Simulation summary

MACE-MPA-0 (machine-learned potential) run on Zr3PtPdNiSi3 [#189] finished: elastic constant C44 = 68.56 GPa, Poisson's ratio (Hill average) = 0.346, longitudinal speed of sound in a polycrystal = 5.387 km/s, transverse speed of sound in a polycrystal = 2.616 km/s, elastic Debye temperature = 345.1 K
DFT-r2SCAN run on TaRuFeIn [F-43m] finished: bulk modulus = 228 GPa
MACE-MPA-0 (machine-learned potential) run on TiMoPdSi3 [Amm2] finished: shear modulus (Hill average) = 60.55 GPa, Young's modulus (Hill average) = 158.8 GPa, Poisson's ratio (Hill average) = 0.312, longitudinal speed of sound in a polycrystal = 5.973 km/s, transverse speed of sound in a polycrystal = 3.124 km/s, elastic Debye temperature = 422.6 K
r2SCAN+D3(BJ) run on C6H16B2Cl4N2 [P-1] finished: mean electron effective mass = 1.09 m_e
DFT-HSE06 run on CsRbNiBr5 [Imm2], on the lattice of CsRbNiCl5 finished: largest spin moment on one atom = 1.094 μB
mTASK run on FeCo3Ni3 [#176] finished: density of states within about 0.4 eV of the Fermi level = 0.635 states/eV per atom, spin polarisation near the Fermi level = -59.95 %, largest spin moment on one atom = 3.034 μB
DFT-PBEsol run on Ba3SnTe3S [#8] finished: formation energy = -1.43 eV/atom
DFT-HSE06 run on Nb2SbO7F [Cmmm] finished: formation energy = -2.43 eV/atom